Simulation summary

GGA-PBE run on GdPt8 (No. 166) finished: calculated E_gap = 0.00 eV
r2SCAN meta-GGA run on Lu4W3Mo3O24 (No. 5) finished: E_f = -2.76 eV/atom
r²SCAN+rVV10 run on CsNaSnAs2 (No. 119) finished: net magnetic moment μ = 0.00 μB per atom
PBE0 run on Ca2ThF8 (No. 139) finished: E_f = -4.17 eV/atom
r2SCAN meta-GGA run on RuInGa2 (P42/mnm) finished: net magnetic moment μ = 0.00 μB per atom
r²SCAN+U run on KNiInF6 (No. 163) (remark: the magnetic order is undecided) finished: net magnetic moment μ = 0.22 μB per atom
r2SCAN meta-GGA run on OsSi2P4 (Cmc21) finished: calculated E_gap = 0.77 eV
r2SCAN meta-GGA run on LaRe2Ni9 (No. 166) finished: largest site-resolved magnetic moment = 0.53 Bohr magnetons, μ_0M = 0.28 T, Fermi-level spin polarization magnitude = 17 %, min(E_non-FM) − E_FM = 12 meV per magnetic atom
r2SCAN meta-GGA run on Ra2ReTcO6 (No. 225) finished: V/N = 13.6 Å^3/atom
r²SCAN+rVV10 run on 3R-ZrCl2 finished: E_exfol = 16.4 meV/Å², IP of the freestanding monolayer = 4.20 eV, 2D magnetization M_2D of a freestanding layer = 0 μB per nm², calculated smallest direct bandgap minus fundamental bandgap of an isolated layer = 0.60 eV, calculated band gap shift of the free-standing single layer relative to the bulk = 0.17 eV
r²SCAN+D4 run on IrTeI (No. 62) finished: E_f = -0.09 eV/atom
r²SCAN+rVV10 run on PbMgGe2O6 (No. 15) finished: modulus of rigidity = 53 GPa, Young's modulus = 137 GPa